DFT results

| compound | symmetry | case | theory | remark | result |
|---|---|---|---|---|---|
| AuAlSe2 | Ibam, no. 72 | vacancy on the aluminum sublattice | r2SCAN+rVV10 with HSE06 band edges | - | zero phonon line (electron capture at charge -2) 0.86 eV; relaxation energy (electron capture at charge -2) 0.28 eV; mean phonon energy (electron capture at charge -2) 20 meV; lower bound on the Huang Rhys factor (electron capture at charge -2) 14.1; classical barrier to nonradiative capture (electron capture at charge -2) 0.31 eV; emission peak if radiative (electron capture at charge -2) 0.58 eV |
| SmZn | Pm-3m | (100) surface, ending in Zn over Sm and, on the other side, ending in Sm over Zn | DFT (r2SCAN) | - | mean surface energy 1.25 J/m²; mean tensile surface stress averaged over directions 0.8 N/m |
| SrAs2O6 | P-31m, no. 162 | lithium dopant on a strontium site | r2SCAN with HSE06 band edges | - | zero phonon line (electron capture at charge 0) 4.05 eV; relaxation energy (electron capture at charge 0) 1.32 eV; mean phonon energy (electron capture at charge 0) 65 meV; lower bound on the Huang Rhys factor (electron capture at charge 0) 20.4; classical barrier to nonradiative capture (electron capture at charge 0) 1.41 eV; emission peak if radiative (electron capture at charge 0) 2.73 eV |
| Ca3WO6 | R-3 | O vacancy, site 18f at 0.03 0.19 0.4 | r2SCAN with HSE06 band edges | further charges may be stable | unpaired electrons (charge +2) 0.00; unpaired electrons (charge +1) 1; unpaired electrons (charge 0) 0.00 |
| CdCON2H4Cl2 | P-1 | S on Cl's site, site 2i at 0.19 0.69 0.99 | r2SCAN+rVV10 with HSE06 band edges | - | transition level above valence band (+1/0) 0.53 eV; transition level below conduction band (+1/0) 4.73 eV; transition level above valence band (0/-1) 1.66 eV; transition level below conduction band (0/-1) 3.60 eV |
| monoclinic Ga2O3 | - | lithium dopant on a gallium site next to a lithium dopant on a gallium site | PBE0 | - | metastable transition level above valence band (-1/-2) 2.57 eV; metastable transition level above valence band (-2/-3) 2.55 eV |
| CuBSe2 | Pna21, no. 33 | electron trapped by its own lattice distortion | DFT (r2SCAN) | no self-trapped carrier was found | trapping energy 0.00 eV |
| AgPtO2 | P2/m, no. 10 | chlorine dopant on an oxygen site, Wyckoff position 2n (0.41, 0.5, 0.77), in equilibrium with the host's decomposition products | r2SCAN with HSE06 band edges | - | formation energy with Fermi level at valence band top (charge +1) 1.27 eV; formation energy with Fermi level at valence band top (charge 0) 2.89 eV; formation energy with Fermi level at valence band top (charge -1) 4.57 eV |
| Sc2O3 | Ia-3 | Ni migration by the interstitial mechanism, bixbyite, charge +2, unpaired electrons: 2 | DFT (r2SCAN) | - | migration barrier (in all three dimensions) 1.83 eV |
| Cs2CdSn3Se8 | P212121, no. 19 | vacancy on the tin sublattice, 4a site (0.24, 0.44, 0.32), most favorable growth conditions for the defect | r2SCAN+rVV10 with HSE06 band edges | further charges may be stable | formation energy with Fermi level at valence band top (charge +2) -0.41 eV; formation energy with Fermi level at valence band top (charge +1) 0.54 eV; formation energy with Fermi level at valence band top (charge 0) 1.50 eV; formation energy with Fermi level at valence band top (charge -1) 3.00 eV; formation energy with Fermi level at valence band top (charge -2) 4.70 eV; formation energy with Fermi level at valence band top (charge -3) 7.53 eV |
| NbRuP | Pnma, no. 62 | dilute Ge impurity | DFT (r2SCAN) | it replaces P | heat of solution at saturation 0.00 eV; change of volume 4.2 Å³ per solute atom |
| Ag2AlBS4 | I-4, no. 82 | strontium dopant on a silver site, Wyckoff 2c, x = 0, y = 0.5, z = 0.25 | r2SCAN with HSE06 band edges | - | zero phonon line (hole capture at charge -1) 2.82 eV; relaxation energy (hole capture at charge -1) 0.62 eV; mean phonon energy (hole capture at charge -1) 26 meV; classical barrier to nonradiative capture (hole capture at charge -1) 1.94 eV; emission peak if radiative (hole capture at charge -1) 2.20 eV; emission width at 300 K (hole capture at charge -1) 0.44 eV |